Task: estimate the r²SCAN result for CaZn<sub>2</sub>Si<sub>2</sub> [I4/mmm, no. 139].
Answer: real part of the relative permittivity at 633 nm 15 and dielectric loss factor ε″ at 633 nm wavelength 24